Computed values

two WSSe layers sliding from AbA BcB to AbA CaC stacking, the top one S-W-Se and the bottom one Se-W-S from below, 1 GPa pressure applied perpendicular to the layers, first letter is the lowest site, anion sites in capitals by r²SCAN+rVV10 (remark: not checked against measurements) → lattice constant a (taken from the isolated layer and kept fixed) 3.237 Å, absolute vacuum-level offset across a lone WSSe layer on this lattice 0.716 V, change in the electrostatic potential step (top vacuum minus bottom vacuum) 161.1 mV, half the magnitude of the change in 2D out-of-plane polarization on switching 0.713 pC/m, sliding activation barrier E_a 21.07 meV per unit cell, energy barrier per unit area for interlayer sliding 2.323 meV/Å²
a bilayer of ZrSSe (Se-Zr-S from the bottom) on SnS2 sliding from AbC AcB to AbC BaC stacking, sites lettered from the bottom, anions in capitals, strained to a common lattice by r²SCAN+rVV10 (remark: not checked against measurements) → in-plane lattice constant 3.692 Å, biaxial strain in the SnS2 layer 1.02 %, ε_biax of the ZrSSe (Se-Zr-S from the bottom) layer -1.09 %, absolute vacuum-level offset across a lone ZrSSe layer on this lattice 0.051 V, change in the electrostatic potential step (top vacuum minus bottom vacuum) -113.6 mV, half the magnitude of the change in 2D out-of-plane polarization on switching 0.503 pC/m
a 6-layer stack of WSe2 in AbA CaC AbA BcB AbA BcB stacking, sites lettered from the bottom, anions in capitals by rev-vdW-DF2 (remark: not checked against measurements) → lattice constant a (taken from the isolated layer and kept fixed) 3.299 Å, electrostatic potential offset between vacuum plateaus (top minus bottom) -53.3 mV, P_2D (out of plane, positive upward) -0.472 pC/m
bilayer of GaSe-type Ga2SeTe (Se-Ga-Ga-Te from the bottom) on ZrSe2 sliding from AbC AbbA to AbC BccB stacking, anion positions in capital letters, lowest plane first, strained to remove the lattice mismatch by DFT (LDA) (remark: not checked against measurements) → in-plane lattice constant 3.789 Å
bilayer of ZrSSe (Se-Zr-S from the bottom) on GaSe sliding from AbbA BcA to AbbA CaB stacking, anion positions in capital letters, lowest plane first, strained to remove the lattice mismatch by DFT (LDA) (remark: not checked against measurements) → in-plane lattice constant 3.683 Å, change in the electrostatic potential step (top vacuum minus bottom vacuum) 160.7 mV, half the magnitude of the change in 2D out-of-plane polarization on switching 0.711 pC/m, sliding energy barrier out of the AbbA BcA stacking 26.86 meV per unit cell, sliding barrier per area (out of AbbA BcA stacking) 2.286 meV/Å², sliding barrier starting from the AbbA CaB stacking configuration 5.68 meV per unit cell
AbBcBbA BcCaCcB to AbBcBbA CaAbAaC sliding transition of a parallel WSi2N4 bilayer, 4 GPa pressure applied perpendicular to the layers, first letter is the lowest site, anion sites in capitals by optB86b-vdW (remark: not checked against measurements) → lattice constant a (taken from the isolated layer and kept fixed) 2.908 Å, change in the electrostatic potential step (top vacuum minus bottom vacuum) -529.7 mV, half the magnitude of the change in 2D out-of-plane polarization on switching 2.345 pC/m, ideal interlayer shear strength 1049 MPa, C11 (2D, monolayer) 559.0 N/m, C12 (2D, monolayer) 156.9 N/m
4-layer GaSe in the AbbA-BaaB-AccA-CaaC stacking order, stacking order: bottom → top, anions: uppercase by optB86b-vdW (remark: not checked against measurements) → lattice constant a (taken from the isolated layer and kept fixed) 3.773 Å, electrostatic potential offset between vacuum plateaus (top minus bottom) -23.6 mV, P_2D (out of plane, positive upward) -0.209 pC/m